First-principles data

Crystal	Theory	Adatom–Os bond length (shortest) at the lowest-barrier diffusion transition state [angstrom]	Perpendicular height at the transition state for the most favourable hop, referenced to the clean surface's highest atom [angstrom]	Bader charge at the saddle point for the most favorable hop [e]	Absolute value of the Hirshfeld-projected spin moment on the adatom, easiest-hop TS [μ_B]
Ir adatom on Os(0001)	r²SCAN+rVV10	2.39	1.90	-0.29	0.78